DFT results

Calculations on Ni2HfSi2 in I4/mmm, No. 139 with DFT-r2SCAN yield an ε_1 at 633 nm of 4.7 and an imaginary permittivity ε″ at 633 nm of 13.
With DFT-r2SCAN, we obtain for Ga3Zn4La in P4/mmm, No. 123 a plasma frequency of 5.40 eV, an rms Fermi velocity ⟨v_F²⟩^(1/2) of 9.36 ×10⁵ m/s, an interconnect figure of merit ρλ of 16.5 ×10⁻¹⁶ Ω m², a lowest Drude plasma frequency of 4.21 eV, an ω_p,max of 5.91 eV and a ρ × λ (best axis) of 14.2 ×10⁻¹⁶ Ω m².
With DFT-r2SCAN, we obtain for Ga6Ir5Ni in P2/m, No. 10 an orbital-resolved DOS at E_F for Ni 3d (eV⁻¹ per Ni atom) of 0.47, an orbital-resolved DOS at E_F for Ir 5d (eV⁻¹ per Ir atom) of 0.36, an orbital-resolved DOS at E_F for Ga 4s (eV⁻¹ per Ga atom) of 0.044 and an orbital-resolved DOS at E_F for Ga 4p (eV⁻¹ per Ga atom) of 0.11.
With r2SCAN+U, we obtain for Cs2Fe(SO4)2·6H2O in P21/c, No. 14 a shortest H–O distance of 0.98 Å, a shortest S–O distance of 1.48 Å, a shortest Fe–O distance of 2.08 Å and a shortest Cs–O distance of 3.06 Å.
With DFT-HSE06, we obtain for V2RbBr6 in C2/m, No. 12 a largest magnitude of the magnetisation integrated over one V-centred atomic sphere of 2.53 μ_B.
With DFT-r2SCAN, we obtain for AlRuCo2C in P4/mmm, No. 123 a shear modulus of elasticity of 132 GPa, a Young's modulus E of 332 GPa, a Poisson coefficient of 0.26, a ρ_calc of 7.71 g/cm³, a bulk modulus (K) of 229 GPa and an elastic anisotropy (universal index) of 0.25.
Calculations on Al2IrSr2 in R-3m, No. 166 with DFT-r2SCAN yield a calculated E_g^SOC of 0.00 eV.
With DFT-r2SCAN, we obtain for ScFe3Ge2 in P6/mmm a volume-normalised absorption cross-section of a small spherical particle in water over 400–700 nm of 15 μm²/μm³ and a volume-normalised absorption cross-section of a small spherical particle in water over 700–1350 nm of 4.6 μm²/μm³.